formula, space group, case, method, remark, result
orthorhombic ScFeSi (001) surface, Pnma, "top layer Sc, then Si", r2SCAN, -, isotropic part of the surface stress tensor (positive for tension) 1.9 N/m
rhombohedral Re6Se7I4, R3c, "missing Se atom, 18b site (0.07, 0.37, 0.17)", r2SCAN+rVV10 with HSE06 band edges, -, zero-phonon line for hole capture in charge state -1 2.14 eV; reorganisation energy λ for hole capture by a centre of charge -1 0.06 eV; vertical emission energy for radiative hole capture by the -1 state 2.08 eV; emission bandwidth at room temperature for hole capture by a center of charge -1 0.13 eV
zinc-blende AlAs, F-43m, Be on Al's site next to a vacancy of Al, HSE06, the host may rearrange around Be_Al–v_Al(0); Be_Al–v_Al can rearrange into a lower defect, metastable transition level ε(0/−) measured from the VBM 1.10 eV; metastable transition level ε(0/−) measured down from the CBM 0.99 eV
cubic ZrCoBi (111) surface, F-43m, "top layer Bi, then Co, from the bulk band edges", r2SCAN, -, ionization energy 4.84 eV
cubic CdZn3Te4 (110) surface, P-43m, "top layer Te, then 2 Zn, from the bulk band edges", r2SCAN+rVV10, -, electron affinity 3.88 eV
tetragonal Sc5MgCo4 (001) surface, P4/mmm, "top layer Sc, then Co", r2SCAN, -, work function 3.37 eV
orthorhombic La3InO6, Cmc21, substitutional Ni on the In site, HSE06, -, transition level ε(−/2−) measured from the VBM 3.52 eV; transition level ε(−/2−) measured down from the CBM 0.76 eV
orthorhombic GeSb2Te4 (100) surface, Pbam, "top layer Sb, then Te and Te", r2SCAN+rVV10, -, Δz of surface Sb (positive away from the slab center) 0.01 angstrom
monoclinic Mg2C3 (001) surface, C2/m, "top layer Mg, then C, from the bulk band edges", r2SCAN, -, ionization energy 2.96 eV
orthorhombic ThP2 (102) surface, Pnma, "top layer half a layer of P, then P", r2SCAN, -, isotropic part of the surface stress tensor (positive for tension) 0.3 N/m
rhombohedral Ba6SnNb4O18, R-3m, "substitutional N on the O site, 18h position, fractional coordinates 0.16, 0.84, 0.69, optimal growth conditions for forming this defect", r2SCAN with HSE06 band edges, further charges may be stable, defect formation energy at mid-gap 2.22 eV
cubic MgHfF6 (100) surface, Fm-3m, "top layer half a layer of F, then MgHfF4", r2SCAN, -, computed electronic band gap of the surface 7.96 eV
chalcopyrite ZnSiP2, I-42d, P on the Zn site, r2SCAN with HSE06 band edges, -, transition level ε(3+/2+) measured from the VBM 0.15 eV; transition level ε(3+/2+) measured down from the CBM 1.83 eV; transition level ε(2+/+) measured from the VBM 0.60 eV; transition level ε(2+/+) measured down from the CBM 1.39 eV; transition level ε(+/0) measured from the VBM 1.31 eV; transition level ε(+/0) measured down from the CBM 0.68 eV
orthorhombic Ba3FeO5, Pnma, -, r2SCAN+U, -, V/N 17.6 Å³/atom
Ge3N4, P31c, interstitial N, r2SCAN with HSE06 band edges, further charges may be stable, emission bandwidth at room temperature for hole capture by a center of charge -1 0.69 eV
3R-MoTe2, R3m, Fe on Mo's site, r2SCAN+rVV10 with HSE06 band edges, -, zero-phonon line for hole capture in charge state -1 0.65 eV; reorganisation energy λ for hole capture by a centre of charge -1 0.06 eV; vertical emission energy for radiative hole capture by the -1 state 0.60 eV; emission bandwidth at room temperature for hole capture by a center of charge -1 0.13 eV
rhombohedral Au3SbS3, R3c, substitutional As on the S site, HSE06, -, transition level ε(+/0) measured from the VBM 0.36 eV; transition level ε(+/0) measured down from the CBM 1.64 eV; transition level ε(0/−) measured from the VBM 0.94 eV; transition level ε(0/−) measured down from the CBM 1.07 eV
SrRh5As2, Immm, "(103) surface, ending in As over 2 Rh", r2SCAN, -, Δz of surface As (positive away from the slab center) -0.04 angstrom
Ni3VTe2Se2, Cmm2, "(110) surface, ending in half a plane of Ni over Te", r2SCAN, -, Δz of surface Ni (positive away from the slab center) -2.64 angstrom
orthorhombic LaNi2Al3 (110) surface, Cmcm, "top layer half a layer of Al, then La", r2SCAN, -, work function 2.86 eV
monoclinic Cu2CdSiSeS3, Cm, missing Se atom, r2SCAN with HSE06 band edges, -, emission bandwidth at room temperature for hole capture by a center of charge -1 0.38 eV
orthorhombic LaTi2O5, Pmmn, -, r2SCAN, -, ΔE_f -3.44 eV atom⁻¹
orthorhombic KTaP2O6(P2O7), P212121, "substitutional N on the O site, position 4a, x/a = 0.01, y/b = 0.27, z/c = 0.51", HSE06, -, transition level ε(0/−) measured from the VBM 2.04 eV; transition level ε(0/−) measured down from the CBM 3.40 eV
cubic BiIrS, P213, "substitutional Cl on the S site, growth conditions giving the lowest defect formation energy", r2SCAN with HSE06 band edges, further charges may be stable, formation energy in the +1 charge state with the Fermi level at the valence band maximum 0.69 eV; formation energy in the 0 charge state with the Fermi level at the valence band maximum 2.08 eV